Simulation summary

Q: What does r²SCAN-L give for a neutral Hf-on-Ir antisite in HfIrAl5 (P4/mmm) (56-atom cell, from the pure elements) (remark: doubtful: it includes the strain energy of another functional's geometry)?
A: The formation energy is 5.0 eV.